Simulation summary

HfVCN (P-6m2) / PBEsol (remark: doubtful: the average over energy may be far from the value at the Fermi level itself, and can even change the other way) / mean density of states in a window of roughly ±0.2 eV centred on EF: 0.161 states/eV per atom
Ta5Cr (C2/m) / r2SCAN / mean density of states in a window of roughly ±0.2 eV centred on EF: 1.139 states/eV per atom
iron monosilicide (Pm-3m) / rSCAN (remark: doubtful) / mean density of states in a window of roughly ±0.2 eV centred on EF: 0.233 states/eV per atom
YCoNiB2 (I-4m2) / TM / mean density of states in a window of roughly ±0.2 eV centred on EF: 0.456 states/eV per atom